{"compound": "Ge3Si3N8", "space_group": "Pm", "system": "neutral nitrogen vacancy (site 1 of 8), 28-atom cell", "method": "DFT-PBE", "average outward displacement of the defect's nearest neighbors [Å]": -0.093, "maximum change in position of a host atom [Å]": 0.307}